Calculated properties

1. Mn3Cu3Se8 (R-3m), neutral Cu vacancy (6-fold site), 28-atom cell, from the pure elements: r2SCAN meta-GGA defect formation energy 1.35 eV
2. CaAgZnSi2 (I-4m2), point defect Ag_{i}^{0}, 25-atom cell, chemical potentials of the pure elements: r²SCAN-L (remark: doubtful: it includes the strain energy of another functional's geometry) defect formation energy 2.64 eV
3. Sr2CoWO6 (P21/c), point defect W_{Co}^{0}, 40-atom cell, chemical potentials of the pure elements: r2SCAN meta-GGA (remark: doubtful: the cell isn't fully relaxed) defect formation energy 0.23 eV
4. Sr2AgCu3Sb4 (P-4m2), neutral Sb vacancy (site 1 of 3), 30-atom cell, from the pure elements: optB88-vdW (remark: doubtful: it includes the strain energy of another functional's geometry) defect formation energy 0.13 eV
5. BaAu2O2 (I41/amd), neutral Au vacancy, 30-atom cell, from the pure elements: r²SCAN+D3(BJ)-ATM defect formation energy 0.96 eV
6. SnSi11 (C222), neutral Sn-on-Si antisite (site 5 of 5), 24-atom cell, Sn-rich: DFT (PBEsol) defect formation energy 0.70 eV
7. MgLa2Ni4Sb3 (P-4m2), point defect Mg_{Sb}^{0} (5-fold site), 30-atom cell, chemical potentials of the pure elements: DFT (PBEsol) defect formation energy 2.25 eV
8. HfRhAs (Pnma), point defect B_{i}^{0}, 24-atom cell, chemical potentials of the pure elements: r²SCAN+D3(BJ) defect formation energy 2.82 eV
9. WMo2CrN4 (P-6m2), point defect V_{W}^{0}, 32-atom cell, chemical potentials of the pure elements: r2SCAN meta-GGA defect formation energy 1.10 eV
10. ordered Sn0.25Ge0.25Si0.5O2 (P2), point defect V_{Si}^{0} (site 2 of 2), 24-atom cell, chemical potentials of the pure elements: PBEsol+D3 (remark: doubtful: it includes the strain energy of another functional's geometry) defect formation energy 14.03 eV
11. InAl6P7 (I-4m2), point defect In_{i}^{0}, 28-atom cell, chemical potentials of the pure elements: r2SCAN meta-GGA defect formation energy 4.32 eV
12. BaRhAl6 (P4/mmm), point defect V_{Rh}^{0}, 32-atom cell, chemical potentials of the pure elements: r2SCAN meta-GGA defect formation energy 3.42 eV
13. Mg2HfSnO6 (R3), point defect V_{Mg}^{0} (site 2 of 2), 40-atom cell, chemical potentials of the pure elements: DFT (PBEsol) defect formation energy 8.72 eV
14. PdGeS (Pca21), point defect S_{Pd}^{0}, 24-atom cell, chemical potentials of the pure elements: HSE06 hybrid DFT (remark: doubtful: it includes the strain energy of another functional's geometry) defect formation energy 1.55 eV
15. ordered Cd0.25Hg0.75Te (P-4m2), point defect V_{Hg}^{0} (site 2 of 2), 32-atom cell, chemical potentials of the pure elements: r2SCAN meta-GGA defect formation energy 1.63 eV
16. La3N2S (P-3m1), point defect V_{S}^{0}, 24-atom cell, chemical potentials of the pure elements: r²SCAN+SOC defect formation energy 5.11 eV
17. Mg2CdZn3S6 (Cm), point defect Cd_{i}^{0}, 24-atom cell, chemical potentials of the pure elements: PET-OMat-S+D3(BJ) (machine-learned potential) defect formation energy 3.01 eV
18. HfRh4NiZn2 (P4/mmm), point defect Zn_{Rh}^{0}, 32-atom cell, chemical potentials of the pure elements: DFT (PBEsol) defect formation energy 0.39 eV
19. PtSeTe (C2/m), neutral Te-on-Se antisite (site 2 of 2), 36-atom cell, from the pure elements: r²SCAN+D3(BJ) defect formation energy 0.01 eV
20. CuN3C3H4Cl (P-1), point defect Cu_{C}^{0} (site 1 of 3), 24-atom cell, chemical potentials of the pure elements: PET-OMat-S+D3(BJ) (machine-learned potential) defect formation energy 3.06 eV
21. CaMg8Al4 (C2/m), point defect V_{Mg}^{0} (14-fold site), 26-atom cell, chemical potentials of the pure elements: TM (remark: doubtful: it includes the strain energy of another functional's geometry) defect formation energy 1.25 eV
22. ZnBi2MnO6 (R3), point defect H_{i}^{0}, 30-atom cell, chemical potentials of the pure elements: r²SCAN+rVV10 (remark: doubtful: it includes the strain energy of another functional's geometry) defect formation energy 0.25 eV
23. ordered Hf0.5Zr1.5VN3 (P-1), point defect N_{i}^{0}, 24-atom cell, chemical potentials of the pure elements: r2SCAN meta-GGA defect formation energy 3.54 eV
24. Y2Ni4Ga3Si (P-4m2), point defect V_{Ni}^{0} (site 2 of 3), 30-atom cell, chemical potentials of the pure elements: r2SCAN meta-GGA defect formation energy 1.00 eV